{"formula": "decomposition of surface-bound CCHCO to surface-bound CCHC and oxygen adatom on Ir(100)", "xc": "r²SCAN+rVV10//rev-vdW-DF2", "remark": "the same calculation in rev-vdW-DF2 missed its lab check", "activation barrier from the adsorbed reactant [eV]": 1.26}
{"formula": "reaction N2H4* → 2 NH2* on Ru(10-15) precovered with 2.4 Me-amd per nm²", "case": "1.69 nm² cell, Me-amd: N,N'-dimethylacetamidinate", "xc": "rev-vdW-DF2", "remark": "this method missed its lab check on clean surfaces' barriers", "activation barrier from the adsorbed reactant [eV]": 0.35, "reverse activation barrier from the separately adsorbed products [eV]": 2.38}
{"formula": "reaction chd* → cyclo[CH2CHCHCHCHCH]* + H* on Rh(111) precovered with 1.9 (MeCp) per nm²", "case": "1.57 nm² cell, chd: 1,3-cyclohexadiene", "xc": "optB88-vdW//rev-vdW-DF2", "remark": "the same calculation in rev-vdW-DF2 missed its lab check on clean surfaces' barriers; the saddle is mainly another motion than the bond's breaking", "activation barrier from the adsorbed reactant [eV]": 0.42}
{"formula": "reaction Al(Me-amd)Cl2* → Al(Me-amd)Cl* + Cl* on Al-terminated NiAl(100)", "case": "Me-amd: N,N'-dimethylacetamidinate", "xc": "rev-vdW-DF2", "remark": "this method missed its lab check", "activation barrier from the adsorbed reactant [eV]": 0.46, "energy of the transition state relative to the gas-phase reactant [eV]": -3.04}
{"formula": "reaction Ru(acac)2(CO)2* → Ru(acac)(CO)2* + acac* on Al-terminated RuAl(100)", "case": "acac: acetylacetonate", "xc": "optB88-vdW//rev-vdW-DF2", "remark": "the same calculation in rev-vdW-DF2 missed its lab check; the barrier may be far too high, as the path may not begin at the reactant's lowest pose", "activation barrier from the adsorbed reactant [eV]": 1.05}
{"formula": "the reaction Si(CH3)(CHCH2)* → SiCHCH2* + CH3* on Al/Cu-terminated θ-CuAl2(101)", "xc": "RPBE//rev-vdW-DF2", "remark": "the surface itself rearranges", "activation barrier from the adsorbed reactant [eV]": 1.20}
{"formula": "reaction Al(MeCp)Cl2* → Al(MeCp)Cl* + Cl* on Al-terminated D023-ZrAl3(110)", "xc": "RPBE//rev-vdW-DF2", "activation barrier from the adsorbed reactant [eV]": 0.04, "energy of the transition state relative to the gas-phase reactant [eV]": -0.96}
{"formula": "breakdown of Mo(C₆H₆)(CO)₃* into Mo(CO)₃* and C₆H₆* on an Mo(110) surface carrying a preadsorbed H layer of 11.4 atoms per nm²", "case": "surface cell area 1.75 nm²", "xc": "rev-vdW-DF2", "remark": "this method missed its lab check on clean surfaces' barriers; the surface itself rearranges; only an estimate, as no saddle converged", "activation barrier from the adsorbed reactant [eV]": 4.38, "energy of the transition state relative to the gas-phase reactant [eV]": -0.15}
{"formula": "reaction Hf(CH3O)(MeCp)2(CH2)* → Hf(CH3O)(MeCp)2* + CH2* on Si-terminated HfSi(210) (axes b < c < a)", "xc": "optB88-vdW//rev-vdW-DF2", "remark": "the same calculation in rev-vdW-DF2 missed its lab check", "activation barrier from the adsorbed reactant [eV]": 1.16}
{"formula": "reaction HfH(cyclo[CCHCHCHCH])(NH)* → Hf(cyclo[CCHCHCHCH])(NH)* + H* on Hf/N-terminated HfN(100)", "xc": "optB88-vdW//rev-vdW-DF2", "remark": "the same calculation in rev-vdW-DF2 missed its lab check", "activation barrier from the adsorbed reactant [eV]": 1.28}
{"formula": "the reaction CH3CH2CH2N(CH3)CH3* → CH3CHCH2N(CH3)CH3* + H* on Ni/Si-terminated NiSi(010) (axes b < a < c)", "xc": "RPBE//rev-vdW-DF2", "activation barrier from the adsorbed reactant [eV]": 1.16, "energy of the transition state relative to the gas-phase reactant [eV]": 1.22}
{"formula": "elementary step CH₂N(CH₂)CH₂CH₂N* → CH₂N(CH)CH₂CH₂N* + H* at the Co/Si-terminated (110) surface of CoSi₂", "xc": "RPBE//rev-vdW-DF2", "activation barrier from the adsorbed reactant [eV]": 0.76}
{"formula": "CH₂(ads) → CH(ads) + H(ads) on TaSi₂(101̄2) (Si termination, Si precoverage 15.7 nm⁻²)", "case": "surface cell area 1.53 nm²", "xc": "r²SCAN+rVV10//rev-vdW-DF2", "remark": "the same calculation in rev-vdW-DF2 missed its lab check on clean surfaces' barriers; the layer has a lower arrangement that the search missed; the barrier may be too high, as the path starts above the reactants' lowest state; the surface itself rearranges; the layer is metastable; only an estimate, as no saddle converged", "activation barrier from the adsorbed reactant [eV]": 1.87, "energy of the transition state less that on the clean surface, both relative to the gas [eV]": 0.49}